Computed values

Ga$_2$O$_3$ with an amorphous structure, Ga atom (bonded to 5 O; 3.77 Å from the defect) at an O vacancy holding one H (charge +1; as H on metal; the missing O was bonded to 3 Ga; nearest metals Ga at 2.0 Å, Ga at 2.0 Å, Ga at 2.2 Å, Ga at 3.1 Å and Ga at 3.3 Å) | LAK on r2SCAN geometries (remark: such values missed their lab check; a learned potential made the glass) | ⁷¹Ga quadrupolar coupling constant C_Q: 29.0 MHz
4H-SiC, N$_\text{i}$–Cl$_\text{C}$ complex, 4H polytype, charge -1, spin 1/2, on the hexagonal site of C, about Cs symmetry, nucleus: Si with 4 C at 1.84 to 1.90 Å and 1 Si at 2.51 Å, 2.51 Å from the atom with the most spin, mean of 2 alike | HSE06 hybrid DFT (remark: rough, as it's sensitive to the k-mesh; the isotropic part lacks core polarization) | ²⁹Si HFC A$_{xx}$ (principal value of smallest magnitude): -26.8 MHz | middle principal silicon-29 HFC value by magnitude: -27.0 MHz | largest-magnitude principal value of the ²⁹Si hyperfine tensor: -30.6 MHz
interstitial F near the interface of amorphous HfO2 on amorphous InGaZn4O7, 6.1 Å into the amorphous InGaZn4O7 from interface 1, bonded to 1 In + 1 Zn at charge -1 | TASK (remark: one site in one model; shallow levels aren't counted) | only stable charge state within the gap of amorphous InGaZn$_4$O$_7$: -1 e
thermal ALD of CuAl2 on Al/Cu-terminated θ-CuAl2(101) from Cu(hfac)2, then Al(CH3)3, doses: 10 Pa for 2 s then 100 Pa for 10 s, with 5 s purges, hfac: hexafluoroacetylacetonate | a mean-field microkinetic model on rev-vdW-DF2 (worse than guessing on published processes) (remark: this model missed its lab check; the precursor already loosens a ligand as it lands; the model has no sink for the precursor's carbon, so any that stays limits growth; saturation is unsure, as dense layers rebuild the surface; no growth of CuAl2, with solid AlF3 favoured; that may be false, as this functional puts deposition too far uphill; the co-reactant alone keeps depositing its own metal) | net Al gain per ALD cycle at a substrate temperature of 200 °C: 0.00 atoms/nm² | net Cu gain per ALD cycle at a substrate temperature of 200 °C: 0.00 atoms/nm²
amorphous In2O3, In atom (with a share of the trapped electrons; neighbours O at 2.15, 2.20, 2.20, 2.27 and 2.37 Å; nearest metal In at 2.82 Å; 2.1 Å from the defect) at an O vacancy with one H 2.6 Å away (charge -1; as H on metal; the missing O was bonded to 4 In; the metals nearest to the vacant site are In at 1.8 Å, In at 2.1 Å, In at 2.3 Å, In at 3.0 Å and In at 3.9 Å) | HSE06 on r2SCAN geometries (remark: such values missed their lab check, which had only other elements; a learned potential made the glass; it may ionize in a larger cell; metals trap two of the electrons, and in HSE06 such forms are almost never as stable as charge +1; the sign means little, as η is near 1) | ¹¹⁵In NMR quadrupolar coupling parameter C_Q: -86 MHz | electric-field-gradient (EFG) asymmetry η: 0.99
wurtzite GaN, Si$_\text{Ga}$–Li$_\text{Ga}$ complex, charge 0, spin 1/2, about Cs symmetry, nucleus: N with 3 Ga at 1.94 Å, with the most spin | HSE06 hybrid DFT | integrated p spin density inside the atomic PAW sphere: 0.519 electrons
a-Ga-Zn-O (cation ratio Ga:Zn = 1:5), O atom (bonded to 2 Ga and 1 Zn; 3.88 Å from the defect) at interstitial H (charge +1; as a hydroxyl; nearest metals Zn at 2.5 Å, Zn at 2.6 Å, Zn at 2.6 Å, Zn at 2.7 Å and Zn at 2.7 Å) | r2SCAN meta-GGA (remark: not checked against measurements; a learned potential made the glass; includes a lasting rearrangement of the glass; without the cell's charged background, about 0.2 eV higher per unit of positive charge; with the core hole its sign may differ) | initial-state chemical shift of the O 1s binding energy from its mean in the defect-free film: 0.31 eV | change in the atom's initial-state O 1s binding energy on introducing the defect: 0.02 eV
Sn_2 on β-Si$_3$N$_4$(10-10) (4.5 NH$_2$ nm⁻² and 4.5 NH nm⁻²), lowest-energy geometry found, no chemical reaction with the support | rev-vdW-DF2 (remark: the same calculation in r2SCAN+rVV10 missed its lab check; may include a change of the surface itself; the program warned about an electronic state) | E$_{bind}$ per atom, free-atom reference (positive = stable): 2.10 eV
oxidative addition reaction RhCl₃ + Si₂H₆ → Rh(SiH₃)₂Cl₃ in the gas phase | ωB97X-D3(BJ) (remark: a species has a lower, rearranged form; an atom bridges the metal and another atom in the product; a species is a high-lying triplet, not what would really form) | length of the broken Si–Si bond at the product geometry: 3.02 Å | Mayer bond order of the broken Si–Si bond in the product: 0.10 | Rh-Si bond distance in the product (shorter new bond): 2.38 Å | MBO of the shorter newly formed Rh–Si bond in the product: 0.76 | r(Rh–Si) of the longer newly formed bond in the product: 2.43 Å | Mayer bond order, Rh–Si (longer new bond, product): 0.72
fluorine-terminated (0001) surface of α-quartz SiO$_2$ (9.7 F atoms per nm²), etch step (*O)2SiF2 + HF(g) + NH3(g) → (*O)SiF3 + *OH + NH3(g) (HF breaking the Si-O back bond, with NH3 as the proton's relay), 1.44 nm² surface cell | HSE06-D3(BJ)//r2SCAN+rVV10 with a CCSD(T) cluster correction (remark: r2SCAN+rVV10 missed its lab check on barriers; a barrierless path may exist; a better way to the gas may need less; a higher saddle may lie on the way; the saddle covers only a later part of the step) | overall energy barrier (largest increase from any state to a subsequent one, including desorption): 0.68 eV
the reaction Si2Cl6* → 2 SiCl3* on Si/Ti-terminated C54-TiSi2(131) (axes a < b < c) | harmonic transition-state theory on rev-vdW-DF2 (remark: this method missed its lab check on barriers; the path may rise further; only an estimate, as no saddle converged) | log₁₀ of the forward rate constant k$_f$ (s⁻¹) at 200 °C: 8.8 | log₁₀ of the forward rate constant k$_f$ (s⁻¹) at 300 °C: 9.5 | log₁₀ of the forward rate constant k$_f$ (s⁻¹) at 400 °C: 10.0 | base-10 logarithm of the per-site reverse rate constant in s⁻¹ at 300 °C and unit coverages: -17.4 | log10 of the reaction probability per incident gas molecule at 300 °C: 0.0
a-In-Zn-O (cation ratio In:Zn = 5:1), In atom (bonded to 6 O at 2.11 to 2.19 Å), defect-free, melt-quenched sample 5 | LAK on r2SCAN geometries (remark: such values missed their lab check, which had only other elements; a learned potential made the glass) | ¹¹⁵In NMR quadrupolar coupling parameter C_Q: 97 MHz
a-In–Ga–Zn–O with cation ratio In:Ga:Zn = 1:3:2, O atom (bonded to 2 Ga and 1 Zn; 3.53 Å from the defect) at interstitial H (charge -1; as H on metal; nearest metals Ga at 1.6 Å, Zn at 2.3 Å, Zn at 2.4 Å, Ga at 2.7 Å and Zn at 3.1 Å) | HSE06 on r2SCAN geometries (remark: such values missed their lab check; a learned potential made the glass; usually not the lowest form at this charge) | C_Q (e²qQ/h) of ¹⁷O: 5.80 MHz
amorphous In-Ga-Zn oxide (In:Ga:Zn = 5:1:6), O atom (bonded to 3 In and 1 Zn; 2.69 Å from the defect) at interstitial H (charge -1; as H on metal; nearest metals Zn at 1.7 Å, Zn at 1.9 Å, In at 2.3 Å, Zn at 2.5 Å and Zn at 3.1 Å) | LAK on r2SCAN geometries (remark: such values missed their lab check; a learned potential made the glass; usually not the lowest form at this charge; includes a lasting rearrangement of the glass; the sign means little, as η is near 1) | C_Q (e²qQ/h) of ¹⁷O: -2.46 MHz
clean (-111) face of HfO$_2$ in the monoclinic phase, Pt atom (bonded to 8 C) of intact adsorbed Pt(MeCp)Me3, at a coverage of 0.76/nm² | HSE06 ΔSCF on r2SCAN+rVV10 geometries (remark: not checked against measurements; less sure for a transition metal in a compound) | core-level Pt 4f7/2 binding-energy shift (relative to Pt bonded to 8 C in gaseous Pt(MeCp)Me3): 0.08 eV
yttrium-doped zinc blende AlN, 16.7 at.% on the cation sublattice, σ = 0, single SQS configuration, Al$_{40}$Y$_8$N$_{48}$ | r2SCAN meta-GGA (remark: not checked against measurements) | energy relative to the wurtzite phase: 43.4 meV per formula unit